Calculated properties

In3Sb3Se4S2Te3, sheet by PBE+D3 (remark: doubtful: it includes the strain energy of another functional's geometry) -> energy of mixing from InSbSe2Te and InSbS2Te as such sheets 2.006 meV/atom
InSbSeSTe, sheet by PBE+D3 (remark: doubtful: it includes the strain energy of another functional's geometry) -> energy of mixing from InSbSe2Te and InSbS2Te as such sheets 3.667 meV/atom